DFT results

[rVV10] BiSbAs2 [R3m]: density of states within about 0.4 eV of the Fermi level = 0.191 states/eV per atom
[SOGGA] niobium sulfide (Nb3S) [C2]: density of states within about 0.4 eV of the Fermi level = 0.639 states/eV per atom
[HSE06] Au-Ag compound Au5Ag [Cmmm], Pd-on-Ag substitution, 1 in 6: density of states within about 0.4 eV of the Fermi level = 0.236 states/eV per atom
[LDA] NbTa4CN4 [P3m1], Mo-on-Nb substitution, 1 in 4: density of states within about 0.4 eV of the Fermi level = 0.291 states/eV per atom
[r2SCAN] calcium iridium indium germanide (Ca2Ir4InGe3) [P-4m2], As-on-Ge substitution (4-fold site), 16.7% As: density of states within about 0.4 eV of the Fermi level = 0.418 states/eV per atom
[PBEsol] hafnium titanium vanadium nitride (HfTi5V2N4) [Pm], Mo-on-vanadium substitution (site 1 of 2), 16.7% Mo: density of states within about 0.4 eV of the Fermi level = 0.559 states/eV per atom
[r2SCAN] Sr3NbAl2O9 [P-3m1], La substituting for Sr (site 2 of 2), 16.7% La: density of states within about 0.4 eV of the Fermi level = 0.283 states/eV per atom
[r²SCAN+SOC] Ta5CN4 [P-6m2], P-on-N substitution (site 2 of 2), 1 in 16: density of states within about 0.4 eV of the Fermi level = 0.295 states/eV per atom
[BLYP] tantalum silicide (Ta2Si) [I4/mcm], Pt-on-Si substitution, 1 in 8: density of states within about 0.4 eV of the Fermi level = 0.614 states/eV per atom
[r2SCAN] platinum palladium germanide (Pt2PdGe) [Fmmm], neutral Ge on the Pd site, 32-atom cell: density of states within about 0.4 eV of the Fermi level = 0.390 states/eV per atom
[BEEF-vdW] Fe-Cu-Al-Ga compound Fe4Cu2Al3Ga3 [I4/mmm]: density of states within about 0.4 eV of the Fermi level = 0.850 states/eV per atom, largest spin moment on one atom = 0.000 μB
[PBEsol] tetragonal NbSrO3, neutral O-site vacancy (6-fold site), 40-atom cell: density of states within about 0.4 eV of the Fermi level = 0.294 states/eV per atom
[HSEsol] Ti-Pt-Pd compound Ti2Pt2Pd [P4/mbm], Zn-on-Pt substitution, 1 in 12: density of states within about 0.4 eV of the Fermi level = 0.368 states/eV per atom
[PBEsol] Sr-Ir-Ni compound Sr2IrNi [R3m]: density of states within about 0.4 eV of the Fermi level = 1.180 states/eV per atom
[vdW-DF2] Ti-Mo-Al compound Ti4MoAl3 [Cm]: density of states within about 0.4 eV of the Fermi level = 0.884 states/eV per atom
[r²SCAN+SOC] Au-Ag-Cu compound Au12Ag3Cu [P4/mmm]: density of states within about 0.4 eV of the Fermi level = 0.285 states/eV per atom
[HISS] Y8As4P3S [R-3m], Sb substituting for P, 1 in 6: density of states within about 0.4 eV of the Fermi level = 0.141 states/eV per atom
[rev-vdW-DF2] titanium platinum telluride (TiPt3Te8) [P-3m1], Sb-on-Pt substitution (site 1 of 2), 1 in 12: density of states within about 0.4 eV of the Fermi level = 0.506 states/eV per atom
[HSE06] Au8Ag3In2 [Cmmm], Ge substituting for In, 1 in 4: density of states within about 0.4 eV of the Fermi level = 0.263 states/eV per atom
[AM05] SrCuGaSi2 [I-4m2]: density of states within about 0.4 eV of the Fermi level = 0.224 states/eV per atom
[optPBE-vdW] Fe-Co-Pt-Ni compound FeCo3PtNi3 [P2/m]: density of states within about 0.4 eV of the Fermi level = 1.137 states/eV per atom, spin polarisation near the Fermi level = -51.63 %, largest spin moment on one atom = 2.658 μB
[r²SCAN+SOC] Hf-Pd-Ag compound HfPd14Ag [P4/mmm]: density of states within about 0.4 eV of the Fermi level = 1.042 states/eV per atom
[PBEsol] Y-Pt-Cu-Ga compound Y2Pt3CuGa4 [C222], Sc-on-Y substitution, 1 in 6: density of states within about 0.4 eV of the Fermi level = 0.524 states/eV per atom
[r²SCAN+SOC] tin germanide (SnGe2) [I-4m2], Sb-on-Ge substitution (next to 4 Sn), 1 in 20: density of states within about 0.4 eV of the Fermi level = 0.157 states/eV per atom
[optB88-vdW] Sr-Ca-Ir-Rh compound SrCaIr3Rh [R3m]: density of states within about 0.4 eV of the Fermi level = 1.006 states/eV per atom
[r2SCAN] YMn2B2 [I4/mmm], C substituting for B, 1 in 10: density of states within about 0.4 eV of the Fermi level = 0.449 states/eV per atom, spin polarisation near the Fermi level = -20.74 %, net spin moment of the cell = 20.3 μB, largest spin moment on one atom = 2.205 μB
[BEEF-vdW] Fe-Co compound Fe5Co3 [P4/mmm], neutral Fe on the Co site (site 2 of 2), 32-atom cell: density of states within about 0.4 eV of the Fermi level = 0.571 states/eV per atom, spin polarisation near the Fermi level = -38.48 %, net spin moment of the cell = 73.66 μB, largest spin moment on one atom = 2.703 μB
[TM] rock-salt InAs [Fm-3m], Ni substituting for In, 1 in 16: density of states within about 0.4 eV of the Fermi level = 0.503 states/eV per atom
[r2SCAN] TaNbN2 [P3m1], Sn substituting for Nb (site 1 of 4), 8.33% Sn: density of states within about 0.4 eV of the Fermi level = 0.209 states/eV per atom
[r2SCAN] MAX-phase InZr2N, S-on-N substitution, 1 in 8: density of states within about 0.4 eV of the Fermi level = 0.400 states/eV per atom
[optPBE-vdW] V-W-Mo compound VW8Mo4 [R-3m]: density of states within about 0.4 eV of the Fermi level = 0.508 states/eV per atom
[r2SCAN] barium yttrium manganese sulfide (BaYMnS4) [P21/m], K-on-Ba substitution, 1 in 4: density of states within about 0.4 eV of the Fermi level = 0.269 states/eV per atom, spin polarisation near the Fermi level = 99.74 %, net spin moment of the cell = 15 μB, largest spin moment on one atom = 3.481 μB